Calculated properties

| Formula | Case | Theory | Remark | Theoretical pre-reaction bandgap of the thin slab with surface states [eV] | Vacuum-aligned HOMO level of the starting slab [eV] | Lowest unoccupied level of the slab relative to the vacuum level before reaction [eV] | Theoretical band gap of the thin slab at the transition state, including surface states [eV] | Theoretical band gap of the thin slab with adsorbed products, including surface states [eV] |
|---|---|---|---|---|---|---|---|---|
| amorphous SiO2 with a surface OH density of 4.1 nm⁻² | etch step (*O)3Si(OH) + H3PO4(g) → (*O)2Si(OH)(OPO(OH)2) + *OH (H3PO4 breaking the Si-O back bond), initial coordination shell of the reacting Si: 4 O at 1.59, 1.62, 1.64 and 1.65 Å, scissile bond 1.65 Å, supercell area 1.45 nm² | HSE06-D3(BJ)//r2SCAN+rVV10 | one patch of a glass that a learned potential made; one site of one small amorphous model; the surface is metastable, as it has a lower form | 7.32 | -9.09 | -1.78 | 7.09 | 6.94 |